Simulation summary

Mg2TiCo5B2 (P4/mbm)
functional: r²SCAN
perceptual lightness L*: 78
a* value: -2
CIE 1976 b* coordinate: 6
chroma C*: 6

Au2NiAl (P4mm)
functional: r²SCAN
K0: 160 GPa

ZrGaAl (P-6m2)
functional: r²SCAN
nearest-neighbour bond length d(Ga–Al): 2.40 Å
nearest-neighbour bond length d(Zr–Ga): 3.00 Å

Sr2Mg12Pt7 (P-6)
functional: r²SCAN
ρλ product along the least favorable axis: 24.6 ×10⁻¹⁶ Ω m²

NaMnPO4 (sodium manganese phosphate) (Cmcm)
functional: r2SCAN+U
electron band mass: 0.48 m_e

ZnTeO3 (zinc tellurite) (Pbca)
functional: r²SCAN
K/μ: 2.05
longitudinal elastic wave velocity (vl): 4.12 km/s
speed of sound (transverse waves): 2.24 km/s
average sound speed v_avg: 2.50 km/s
θD: 305 K
glass limit of κ_lat: 0.81 W/m·K

Cu2Cr3TaS8 (R-3m)
functional: r²SCAN
K0: 97 GPa

BaAcInS4 (P21/m)
functional: r2SCAN+rVV10
volume per atom: 28 Å³ per atom